Calculated properties

Within DFT-r2SCAN, wurtzite AlN alloyed with Zn and Hf at 12.5% and 12.5% of the cation sites, respectively (fully relaxed, single Al₃₆Zn₆Hf₆N₄₈ SQS, single domain) (remark: not checked against measurements) is found to have a stiffness tensor element c11 of 341 GPa, a stiffness tensor element c12 of 143 GPa, a stiffness tensor element c13 of 120 GPa, a stiffness tensor element c33 of 274 GPa and a stiffness tensor element c44 of 103 GPa. wurtzite ZnO with Na on 8.33% of the cation sites and Ga on 8.33% of the cation sites (stress-free, one quasi-random Zn40Na4Ga4O48 cell, single domain) was studied in r²SCAN+rVV10 (remark: not checked against measurements), where its stiffness tensor element c11 equals 194 GPa, its stiffness tensor element c12 equals 121 GPa, its stiffness tensor element c13 equals 105 GPa, its stiffness tensor element c33 equals 187 GPa and its stiffness tensor element c44 equals 35 GPa. Within DFT (LDA), w-AlN:B with B at 8.33% of cation sites ((0001) thin film under -1% biaxial strain, one quasirandom Al₄₄B₄N₄₈ supercell, monodomain state) (remark: not checked against measurements) is found to have a stiffness tensor element c11 of 434 GPa, a stiffness tensor element c12 of 164 GPa, a stiffness tensor element c13 of 119 GPa, a stiffness tensor element c33 of 414 GPa and a stiffness tensor element c44 of 118 GPa. ZrO₂:Gd (Pca2₁, 12.5% cation-site substitution, 3.12% of O sites vacant for charge balance) ((001) layer strained biaxially by 0%, random alloy modelled by a single Zr₂₈Gd₄O₆₂ SQS, no domain walls, long axis as 1 and polarization direction as 3, fluorite taken as the nonpolar reference) was studied in DFT-PBEsol (remark: not checked against measurements; a more distorted form of the stress-free polar phase is lower), where its stiffness tensor element c11 equals 323 GPa, its stiffness tensor element c22 equals 347 GPa, its stiffness tensor element c33 equals 361 GPa, its stiffness tensor element c23 equals 132 GPa, its stiffness tensor element c13 equals 119 GPa and its stiffness tensor element c12 equals 138 GPa. Within DFT-r2SCAN, Hf₀.₅Zr₀.₅O₂:Mg (Pca2₁, 6.25% cation-site substitution, 3.12% of O sites vacant for charge balance) (stress-free, one Hf₁₅Zr₁₅Mg₂O₆₂ SQS, monodomain, 1 = long axis, 3 = polarization direction with fluorite as the nonpolar reference) (remark: not checked against measurements) is found to have a stiffness tensor element c11 of 341 GPa, a stiffness tensor element c22 of 381 GPa, a stiffness tensor element c33 of 393 GPa, a stiffness tensor element c23 of 129 GPa, a stiffness tensor element c13 of 102 GPa and a stiffness tensor element c12 of 133 GPa. Within DFT-PBEsol, Ti-doped polar orthorhombic HfO₂ (Pca2₁) with Ti on 18.8% of cation sites (stress-free, one Hf₂₆Ti₆O₆₄ SQS, monodomain, 1 = long axis, 3 = polarization direction with fluorite as the nonpolar reference) (remark: not checked against measurements) is found to have a stiffness tensor element c11 of 285 GPa, a stiffness tensor element c22 of 369 GPa, a stiffness tensor element c33 of 363 GPa, a stiffness tensor element c23 of 109 GPa, a stiffness tensor element c13 of 66 GPa and a stiffness tensor element c12 of 99 GPa. wurtzite GaN with Zn on 6.25% of the cation sites and W on 2.08% of the cation sites (stress-free, one quasi-random Ga44Zn3WN48 cell, single domain) was studied in DFT-r2SCAN (remark: not checked against measurements), where its stiffness tensor element c11 equals 345 GPa, its stiffness tensor element c12 equals 131 GPa, its stiffness tensor element c13 equals 94 GPa, its stiffness tensor element c33 equals 369 GPa and its stiffness tensor element c44 equals 91 GPa. polar orthorhombic (Pca21) HfO₂ with Lu on 12.5% of the cation sites and Nb on 12.5% of the cation sites (stress-free, one Hf₂₄Lu₄Nb₄O₆₄ SQS, monodomain, 1 = long axis, 3 = polarization direction with fluorite as the nonpolar reference) was studied in DFT-HSE06 (remark: not checked against measurements), where its stiffness tensor element c11 equals 314 GPa, its stiffness tensor element c22 equals 392 GPa, its stiffness tensor element c33 equals 387 GPa, its stiffness tensor element c23 equals 122 GPa, its stiffness tensor element c13 equals 85 GPa and its stiffness tensor element c12 equals 115 GPa. wurtzite GaN alloyed with Li and Zr at 12.5% and 25% of the cation sites, respectively (fully relaxed, single Ga₃₀Zr₁₂Li₆N₄₈ SQS, single domain) was studied in DFT-HSE06 (remark: not checked against measurements), where its stiffness tensor element c11 equals 254 GPa, its stiffness tensor element c12 equals 118 GPa, its stiffness tensor element c13 equals 104 GPa, its stiffness tensor element c33 equals 162 GPa and its stiffness tensor element c44 equals 77 GPa. C-doped polar orthorhombic Hf₀.₅Zr₀.₅O₂ (Pca2₁) with C on 3.12% of cation sites (stress-free, one Zr₁₆Hf₁₅CO₆₄ SQS, monodomain, 1 = long axis, 3 = polarization direction with fluorite as the nonpolar reference) was studied in DFT (LDA) (remark: not checked against measurements), where its stiffness tensor element c11 equals 393 GPa, its stiffness tensor element c22 equals 384 GPa, its stiffness tensor element c33 equals 383 GPa, its stiffness tensor element c23 equals 134 GPa, its stiffness tensor element c13 equals 130 GPa and its stiffness tensor element c12 equals 157 GPa. Within r²SCAN+rVV10, wurtzite AlN alloyed with Ca and Si at 25% and 25% of the cation sites, respectively (fully relaxed, single Al₂₄Ca₁₂Si₁₂N₄₈ SQS, single domain) (remark: not checked against measurements) is found to have a stiffness tensor element c11 of 271 GPa, a stiffness tensor element c12 of 125 GPa, a stiffness tensor element c13 of 106 GPa, a stiffness tensor element c33 of 263 GPa and a stiffness tensor element c44 of 86 GPa. polar orthorhombic (Pca21) HfO₂ with Ba on 6.25% of the cation sites and Mo on 6.25% of the cation sites (stress-free, one Hf₂₈Ba₂Mo₂O₆₄ SQS, monodomain, 1 = long axis, 3 = polarization direction with fluorite as the nonpolar reference) was studied in r²SCAN+rVV10 (remark: not checked against measurements), where its stiffness tensor element c11 equals 250 GPa, its stiffness tensor element c22 equals 343 GPa, its stiffness tensor element c33 equals 341 GPa, its stiffness tensor element c23 equals 120 GPa, its stiffness tensor element c13 equals 75 GPa and its stiffness tensor element c12 equals 103 GPa. Within r²SCAN+rVV10, w-AlN:Lu with Lu at 16.7% of cation sites ((0001) thin film under -2% biaxial strain, one quasirandom Al₄₀Lu₈N₄₈ supercell, monodomain state) (remark: not checked against measurements) is found to have a stiffness tensor element c11 of 360 GPa, a stiffness tensor element c12 of 163 GPa, a stiffness tensor element c13 of 128 GPa, a stiffness tensor element c33 of 338 GPa and a stiffness tensor element c44 of 91 GPa. Within DFT-r2SCAN, wurtzite AlN alloyed with Ca and Ti at 4.17% and 4.17% of the cation sites, respectively (fully relaxed, single Al₄₄Ca₂Ti₂N₄₈ SQS, single domain) (remark: not checked against measurements) is found to have a stiffness tensor element c11 of 371 GPa, a stiffness tensor element c12 of 138 GPa, a stiffness tensor element c13 of 112 GPa, a stiffness tensor element c33 of 335 GPa and a stiffness tensor element c44 of 113 GPa. ZrO₂:Be (Pca2₁, 3.12% cation-site substitution, 1.56% of O sites vacant for charge balance) ((001) layer strained biaxially by +2%, random alloy modelled by a single Zr₃₁BeO₆₃ SQS, no domain walls, long axis as 1 and polarization direction as 3, fluorite taken as the nonpolar reference) was studied in DFT-PBEsol (remark: not checked against measurements), where its stiffness tensor element c11 equals 229 GPa, its stiffness tensor element c22 equals 323 GPa, its stiffness tensor element c33 equals 309 GPa, its stiffness tensor element c23 equals 96 GPa, its stiffness tensor element c13 equals 69 GPa and its stiffness tensor element c12 equals 70 GPa. w-AlN:Sc with Sc at 16.7% of cation sites ((0001) thin film under -1% biaxial strain, one quasirandom Al₄₀Sc₈N₄₈ supercell, monodomain state) was studied in DFT (LDA) (remark: not checked against measurements), where its stiffness tensor element c11 equals 358 GPa, its stiffness tensor element c12 equals 162 GPa, its stiffness tensor element c13 equals 134 GPa, its stiffness tensor element c33 equals 298 GPa and its stiffness tensor element c44 equals 99 GPa. Within DFT (LDA), Hf₀.₅Zr₀.₅O₂:(Nb,N) in the polar Pca2₁ phase, 6.25% cation-site Nb and 3.12% anion-site N (stress-free, one Hf₁₅Zr₁₅Nb₂O₆₂N₂ SQS, monodomain, 1 = long axis, 3 = polarization direction with fluorite as the nonpolar reference) (remark: not checked against measurements) is found to have a stiffness tensor element c11 of 411 GPa, a stiffness tensor element c22 of 407 GPa, a stiffness tensor element c33 of 395 GPa, a stiffness tensor element c23 of 139 GPa, a stiffness tensor element c13 of 130 GPa and a stiffness tensor element c12 of 165 GPa. wurtzite GaN with Sc on 33.3% of the cation sites ((0001) film at -2% biaxial strain, one quasi-random Ga32Sc16N48 cell, single domain) was studied in DFT-r2SCAN (remark: not checked against measurements), where its stiffness tensor element c11 equals 303 GPa, its stiffness tensor element c12 equals 154 GPa, its stiffness tensor element c13 equals 128 GPa, its stiffness tensor element c33 equals 285 GPa and its stiffness tensor element c44 equals 67 GPa. Within DFT-PBEsol, ZrO₂:Mg (Pca2₁, 6.25% cation-site substitution, 3.12% of O sites vacant for charge balance) ((001) layer strained biaxially by 0%, random alloy modelled by a single Zr₃₀Mg₂O₆₂ SQS, no domain walls, long axis as 1 and polarization direction as 3, fluorite taken as the nonpolar reference) (remark: not checked against measurements) is found to have a stiffness tensor element c11 of 291 GPa, a stiffness tensor element c22 of 363 GPa, a stiffness tensor element c33 of 364 GPa, a stiffness tensor element c23 of 126 GPa, a stiffness tensor element c13 of 91 GPa and a stiffness tensor element c12 of 131 GPa. wurtzite GaN alloyed with Li and Nb at 4.17% and 4.17% of the cation sites, respectively (fully relaxed, single Ga₄₄Li₂Nb₂N₄₈ SQS, single domain) was studied in DFT (LDA) (remark: not checked against measurements), where its stiffness tensor element c11 equals 334 GPa, its stiffness tensor element c12 equals 133 GPa, its stiffness tensor element c13 equals 101 GPa, its stiffness tensor element c33 equals 361 GPa and its stiffness tensor element c44 equals 87 GPa. Within DFT (LDA), polar orthorhombic (Pca21) ZrO2 ((001) film at 0% biaxial strain, single domain, axis 1 the long one and 3 along the polarization as counted from fluorite) (remark: not checked against measurements) is found to have a stiffness tensor element c11 of 405 GPa, a stiffness tensor element c22 of 394 GPa, a stiffness tensor element c33 of 373 GPa, a stiffness tensor element c23 of 133 GPa, a stiffness tensor element c13 of 129 GPa and a stiffness tensor element c12 of 167 GPa. ZrO₂:K (Pca2₁, 6.25% cation-site substitution, 4.69% of O sites vacant for charge balance) (stress-free, one Zr₃₀K₂O₆₁ SQS, monodomain, 1 = long axis, 3 = polarization direction with fluorite as the nonpolar reference) was studied in r²SCAN+rVV10 (remark: not checked against measurements; a more distorted form of the stress-free polar phase is lower), where its stiffness tensor element c11 equals 336 GPa, its stiffness tensor element c22 equals 310 GPa, its stiffness tensor element c33 equals 317 GPa, its stiffness tensor element c23 equals 108 GPa, its stiffness tensor element c13 equals 105 GPa and its stiffness tensor element c12 equals 130 GPa. Within r²SCAN+rVV10, wurtzite Al0.75Sc0.25N with Zr on 6.25% of the cation sites and compensating vacancies on 2.08% of the cation sites ((0001) film at +1% biaxial strain, one quasi-random Al32Sc12Zr3N48 cell, single domain) (remark: not checked against measurements) is found to have a stiffness tensor element c11 of 294 GPa, a stiffness tensor element c12 of 146 GPa, a stiffness tensor element c13 of 125 GPa, a stiffness tensor element c33 of 201 GPa and a stiffness tensor element c44 of 112 GPa. zirconium-doped wurtzite Al₀.₇₅Sc₀.₂₅N (12.5% of the cation sites) with 4.17% compensating cation vacancies (fully relaxed, single Al₂₈Sc₁₂Zr₆N₄₈ SQS, single domain) was studied in DFT-PBEsol (remark: not checked against measurements), where its stiffness tensor element c11 equals 267 GPa, its stiffness tensor element c12 equals 156 GPa, its stiffness tensor element c13 equals 124 GPa, its stiffness tensor element c33 equals 172 GPa and its stiffness tensor element c44 equals 104 GPa.